Computed values

the Al4InP4As (100) surface (Imm2, orthorhombic) (7.9 Å film) was studied in r2SCAN+D4, where its surface energy equals 1.00 J m⁻².

Within HISS+SOC, the Sc4BBi2 (001) surface (I4/mmm, tetragonal) (22.4 Å film) (remark: doubtful: it includes the strain energy of another functional's geometry) is found to have a surface energy of 0.55 J m⁻².

the Ag4Au (10-11) surface (R-3m, rhombohedral) (9.9 Å film) was studied in DFT (r2SCAN), where its surface energy equals 1.03 J m⁻².

Within vdW-DF, the InHf2C (11-20) surface (R3m, rhombohedral) (8.2 Å film) (remark: doubtful: it includes the strain energy of another functional's geometry) is found to have a surface energy of 2.12 J m⁻².

Within DFT (r2SCAN), the (100) surface of BaSrMg2Bi4 (I4mm) (9.3 Å film) is found to have a surface energy of 0.57 J m⁻².

Within PET-MAD-S 1.6 (machine-learned potential), the (11-20) surface of AgCu2 (P-3m1) (6.7 Å film) is found to have a surface energy of 1.36 J m⁻².

the Ni3Pd3Co (11-20) surface (R3m, rhombohedral) (5.2 Å film) was studied in EAM (force field), where its surface energy equals 1.80 J m⁻².

Within PET-OMat-S (machine-learned potential), the RhLa2Se (11-20) surface (R-3m, rhombohedral) (4.1 Å film) is found to have a surface energy of 0.73 J m⁻².